crystal  space group  theory  result
ordered LiInSn0.5Si0.5  I-42d  r²SCAN  magnetic moment 0.00 μB per atom
LaNpIr3In  P-3m1  r²SCAN  formation energy -0.62 eV per atom
Cr8As3P  P4mm  r²SCAN  magnetic moment 0.00 μB per atom
Cs2LaBiSe4  R-3m  HSE06+D3  volume 33.2 Å³ per atom